First-principles data

DFT (r2SCAN) gives the (01-15) face of Ta3C2 in R-3m, No. 166 a workfunction of 4.01 eV. DFT (r2SCAN) predicts that the (0001) face of Re6Hf2Y in P63/mmc, No. 194 has a workfunction of 2.54 eV.